DFT results

formula & case & theory & remark & ¹¹⁵In hyperfine tensor average (A$_{xx}$ + A$_{yy}$ + A$_{zz}$)/3 [MHz] & weakest principal hyperfine coupling to the indium-115 nucleus [MHz] & principal hyperfine parameter A$_{ii}$ of ¹¹⁵In (second largest in magnitude) [MHz] & strongest principal hyperfine coupling to the indium-115 nucleus [MHz] \\
\hline
amorphous InGaZnO4 of low density (4.75 g/cm³) & In atom (neighbours O at 2.06, 2.11, 2.13, 2.13 and 2.15 Å; nearest metal Ga at 3.10 Å; 2.54 Å from the defect) at an O vacancy (charge +1; the missing O was bonded to 3 In and 1 Ga; nearest metals In at 2.0 Å, In at 2.3 Å, In at 2.5 Å, Ga at 2.7 Å and Zn at 3.5 Å) & r2SCAN & not checked against measurements; a learned potential made the glass; this method's Ga and In couplings were 30 to 70% too small in two measured radicals; the isotropic part lacks core polarization; this form is never the stable one in HSE06 & 58.3 & 56.1 & 56.6 & 62.2 \\